DFT results

With r²SCAN, we obtain for B1 MgTe(1 1 0) (16.7 Å slab) an ionization potential of 4.94 eV.
With PBEsol, we obtain for HfTiO4(0 1 0) [#11] (3.6 Å slab) an ionization potential of 7.92 eV.
With LDA, we obtain for a 2D slab of BN [#187] (number of layers: 1) an ionization potential of 6.21 eV.
With LDA, we obtain for a 2D slab of MoSeTe [#164] (4L) an ionization potential of 4.34 eV.
With PBE0@PBE, we obtain for a sheet of Hf2ZrSe6 [C2/m] (2 layers) an ionization potential of 6.21 eV.
With HSE03, we obtain for Zr3Te2S(10-10) [#155] (7.4 Å slab) (remark: doubtful: the step to a band edge, which was taken from another method's bands, may not hold here) an ionization potential of 3.73 eV.
With HSE06@PBE, we obtain for BSbO4(1 0 0) [#82] (12.0 Å slab) an ionization potential of 7.70 eV.
With HSE06@PBE, we obtain for the (0001) surface of corundum-type In2O3 [R-3c] (7.3 Å film) an ionization potential of 7.90 eV. When In2O3 (Ia-3) is measured, the ionisation energy is 8.15 eV.
With LDA, we obtain for 2H-GaSb(10-10) (14.9 Å slab) an ionization potential of 4.53 eV. When GaSb (F-43m) is measured, the ionisation energy is 4.76 eV.
Calculations on a sheet of SnGeS4 [P2/m] (1 layer) with PBE+D3(BJ) yield an ionization potential of 6.50 eV.
With LDA, we obtain for a 2D slab of Cd2AsPSe6 [#146] (number of layers: 1) (remark: doubtful) an ionization potential of 6.02 eV.
With PBEsol, we obtain for the (010) surface of Bi2Sb2Se3Te3 [Cm] (4.2 Å film) an ionization potential of 4.76 eV.
With WC, we obtain for A-type Y2O3(0001) (17.7 Å slab) an ionization potential of 6.34 eV.
Calculations on wurtzite GaP(10-10) [#186] (6.7 Å slab) with HSE06@PBE yield an ionization potential of 5.78 eV. Experiment gives GaP (F-43m) an ionisation energy of 6 eV (approximate).
With RPBE, we obtain for a 2D slab of InSbTe3 (remark: doubtful) an ionization potential of 4.70 eV.
Calculations on Al2Si2O7(0 0 1) [#15] (13.2 Å slab) with PBEsol yield an ionization potential of 6.89 eV.